Calculated properties

Q: What does phonons alone in PBEsol, at 300 K, with spin-orbit coupling give for tetragonal Sb2TeY3 (space group I4/mmm, no. 139)?
A: The phonon-limited resistivity at 300 K, with spin-orbit coupling is 21.05 μΩ cm and the mean free path of electrons at 300 K, with spin-orbit coupling is 12.0 nm.

Q: What does phonons alone in PBEsol, at 300 K, with spin-orbit coupling give for trigonal C2Sc2Ta (space group P-3m1, no. 164)?
A: The phonon-limited resistivity at 300 K, with spin-orbit coupling is 15.76 μΩ cm and the mean free path of electrons at 300 K, with spin-orbit coupling is 10.6 nm.

Task: estimate the phonons alone in PBEsol, at 300 K, with spin-orbit coupling result for IrGe (space group Pnma).
Answer: phonon-limited resistivity at 300 K, with spin-orbit coupling 43.67 μΩ cm and mean free path of electrons at 300 K, with spin-orbit coupling 2.9 nm

Q: What does phonons alone in PBEsol, at 300 K, with spin-orbit coupling give for orthorhombic IrScSi (space group Pnma, no. 62)?
A: The phonon-limited resistivity at 300 K, with spin-orbit coupling is 79.53 μΩ cm and the mean free path of electrons at 300 K, with spin-orbit coupling is 5.4 nm.